Task: estimate the r²SCAN result for an O atom (bonded to 2 In and 1 Ga; to 3 In and 1 Ga without the defect; 3.45 Å from the defect) at an O vacancy (charge 0; the missing O was bonded to 3 In and 1 Ga; nearest metals In at 1.9 Å, In at 2.2 Å, In at 2.5 Å, Ga at 3.1 Å and Ga at 3.5 Å) in a-InGaO (In:Ga = 3:1) (remark: such values missed their lab check; a learned potential made the glass; it may ionize in a larger cell; includes a lasting rearrangement of the glass).
Answer: ¹⁷O QCC (C_Q) 4.40 MHz and asymmetry parameter of the nuclear quadrupole interaction 0.50

Q: What does r²SCAN give for an O atom (bonded to 1 In and 2 Ga; 2.75 Å from the defect) at an O vacancy (charge 0; the missing O was bonded to 2 In and 1 Zn; nearest metals Zn at 1.7 Å, In at 1.8 Å, In at 2.3 Å, Ga at 3.2 Å and Ga at 3.2 Å) in a-InGaZnO4 model prepared by cooling at 270 K/ps (remark: such values missed their lab check; a learned potential made the glass; the sign means little, as η is near 1)?
A: The ¹⁷O QCC (C_Q) is 4.52 MHz and the asymmetry parameter of the nuclear quadrupole interaction is 0.91.